At the RPBE level, Bi impurity at the bcc-Mo Σ19(116)[1-10] STGB (Γ = 1/0.61 atoms/nm²) (remark: the same calculation in r2SCAN missed its lab check) shows a segregation energy from a substitutional site in bulk Mo (negative if bound) (most stable site) of -2.02 eV.